Calculated properties

[r²SCAN+rVV10//rev-vdW-DF2] loss of F from Al(CH3CH(CH2)CH3)F* to form Al(CH3CH(CH2)CH3)* and F* on the mixed Al/Ru termination of RuAl(110) (remark: the same calculation in rev-vdW-DF2 missed its lab check; the slab's lower magnetic state isn't used; the top lies below the separated reactants or products): activation energy (Ea) relative to the adsorbed reactant state = 0.61 eV
[optB88-vdW//rev-vdW-DF2] step 1,3-cyclohexadiene* → cyclo[CH2CHCHCHCHCH]* + H* on Rh(111) bearing a precoverage of 6.0 Cl atoms per nm², 1.01 nm² cell, chd: 1,3-cyclohexadiene (remark: the same calculation in rev-vdW-DF2 missed its lab check on clean surfaces' barriers; the layer rearranges into a higher form than its reference, and a lower one may exist): activation energy (Ea) relative to the adsorbed reactant state = 0.35 eV
[r²SCAN+rVV10//rev-vdW-DF2] surface reaction cyclo[CCH2CH2CHCHCHCH2CH](ads) → cyclo[CCH2CH2CCHCH2CHCH](ads) + H(ads) on Ir(100) (remark: the same calculation in rev-vdW-DF2 missed its lab check): activation energy (Ea) relative to the adsorbed reactant state = 0.36 eV
[r²SCAN+rVV10//rev-vdW-DF2] decomposition of HCOOH* to COOH* + H* over Ru(0001) in the presence of coadsorbed cyclopentadienyl (Cp) at 1.3 nm⁻², slab cell with a surface area of 1.59 nm² (remark: the same calculation in rev-vdW-DF2 missed its lab check on clean surfaces' barriers): activation energy (Ea) relative to the adsorbed reactant state = 0.11 eV, activation energy of the reverse reaction from the separately adsorbed products = 1.09 eV